Calculations on a sheet of ZrS3 [#11] (2-layer-thick film) with r2SCAN+D3(BJ) yield a valence band maximum below the vacuum level of 6.3 eV.

With DFT (PBEsol), we obtain for a (11-20) slab of LaAgSeTe [#166] (film thickness 7.1 Å) a valence band maximum below the vacuum level of 4.5 eV.

Calculations on a (100) slab of Ga2AsSb [#31] (film thickness 4.2 Å) with DFT (PBEsol) yield a valence band maximum below the vacuum level of 5.0 eV.

Calculations on a (010) slab of Ga3PAs2 [#36] (film thickness 10.2 Å) with DFT (PBEsol) yield a valence band maximum below the vacuum level of 4.9 eV.

With EV93, we obtain for a (101) slab of Y2Ti2O5S2 [#139] (film thickness 3.7 Å) a valence band maximum below the vacuum level of 5.6 eV.

Calculations on a (11-20) slab of Li2YO6I [#148] (film thickness 10.3 Å) with DFT-LDA yield a valence band maximum below the vacuum level of 6.9 eV.

Experiment gives CdTe (F-43m) an ionisation energy of 5.7 eV. With DFT (PBEsol), we obtain for a (001) slab of CdTe [#62] (film thickness 7.7 Å) (remark: doubtful: the cells may differ in a second way, such as a distortion that only some of them made, so their differences needn't come from the stated change) a valence band maximum below the vacuum level of 5.5 eV.

Calculations on a (100) slab of MgSbSe2I [#12] (film thickness 13.2 Å) with DFT-LDA yield a valence band maximum below the vacuum level of 5.6 eV.

Calculations on a (110) slab of Rb2NaRhF6 [#225] (film thickness 6.0 Å) with DFT (r2SCAN) yield a valence band maximum below the vacuum level of 5.3 eV.

Calculations on a (100) slab of Mg2Zn3S5 [#119] (film thickness 5.8 Å) with r2SCAN+D3(BJ) yield a valence band maximum below the vacuum level of 6.0 eV.

Calculations on a sheet of BiGaSnTe [#160] (2-layer-thick film) with OFR2 (remark: doubtful) yield a valence band maximum below the vacuum level of 3.9 eV.

Calculations on a (110) slab of CaSn2S3 [#139] (film thickness 5.7 Å) with HSEsol yield a valence band maximum below the vacuum level of 4.7 eV.

Calculations on a (100) slab of In2PAs [#31] (film thickness 4.2 Å) with HISS yield a valence band maximum below the vacuum level of 5.9 eV.

With HISS, we obtain for a (001) slab of Ba2MgO3 [#15] (film thickness 18.7 Å) a valence band maximum below the vacuum level of 5.4 eV.

With hybrid DFT (HSE06), we obtain for a (10-10) slab of NiRhF6 [#148] (film thickness 4.3 Å) (remark: doubtful: this k-mesh is coarse for a metal) a valence band maximum below the vacuum level of 8.4 eV.

With DFT-LDA, we obtain for a (001) slab of cotunnite-type MnF2 (film thickness 10.3 Å) (remark: not the ground state; doubtful: the cells may differ in a second way, such as a distortion that only some of them made, so their differences needn't come from the stated change) a valence band maximum below the vacuum level of 5.6 eV.

With DFT (r2SCAN), we obtain for a sheet of HfZr3S8 a valence band maximum below the vacuum level of 6.8 eV.

With AM05, we obtain for the (10-10) surface of Pb4S2SeTe [R-3m] (6.2 Å film) a valence band maximum below the vacuum level of 4.5 eV.

Calculations on a (110) film of BeGeN2 (slab thickness of about 7 Å, indexed in the ordered cell, Be atoms nearest the surface replaced with Cd) with hybrid DFT (HSE06) yield a valence band maximum below the vacuum level of 4.7 eV.

With TM, we obtain for a (010) slab of In2Al3PAs4 [#8] (film thickness 8.2 Å) a valence band maximum below the vacuum level of 5.3 eV.

With HSEsol+SOC, we obtain for a (010) slab of TeO2 [#43] (film thickness 10.6 Å) a valence band maximum below the vacuum level of 6.8 eV.

With DFT (PBEsol), we obtain for the (11-20) surface of Li2HCl [R-3m] (8.3 Å film) a valence band maximum below the vacuum level of 5.2 eV.

Calculations on the (100) surface of In5P4As [I-4] (14.0 Å film) with hybrid DFT (HSE06) yield a valence band maximum below the vacuum level of 4.8 eV.

Calculations on a (010) slab of BeZnS2 [#8] (film thickness 3.6 Å) with HISS yield a valence band maximum below the vacuum level of 7.5 eV.